r2SCAN+D3(BJ) run on ordered HgCl0.5I0.5 (I4mm) finished: unit cell dimension a = 4.753 angstrom, c-axis length = 11.33 angstrom, mass density = 7.311 g/cm³, avg. NN distance r_NN = 2.568 angstrom, minimum first-shell coordination distance d_min of I = 2.726 angstrom, maximum first-shell bond length around iodine = 2.726 angstrom